{"formula": "Zr2SiN4", "sg": "Cc", "xc": "SevenNet-0 (machine-learned potential)", "lowest optical phonon at the zone centre (negative if imaginary) [cm⁻¹]": 93.24}
{"formula": "trigonal AlGa₂P₃", "sg": "P3m1", "xc": "GGA-PBEsol", "computed smallest direct gap [eV]": 1.818}
{"formula": "orthorhombic ZnPb₂Pd", "sg": "Pmm2", "xc": "revPBE", "density of states within about 0.2 eV of the Fermi level [states/eV per atom]": 0.410}
{"formula": "tetragonal Cs₂GeSnBr₂Cl₄", "sg": "I4/mmm", "xc": "HSE06@PBE", "computed smallest direct gap [eV]": 1.066}